compound  symmetry  case  functional  result
Ba₂TiSnO₆  P4/mmm, no. 123  +3.6% shear strain between [001] and [110]  DFT-r2SCAN  strain energy per atom 6.306 meV per atom; stress in shear 4.167 GPa
BaZrP₂  R3̄m, no. 166  -  DFT-r2SCAN  density of states within about 0.2 eV of the Fermi energy 0.135 states/eV per atom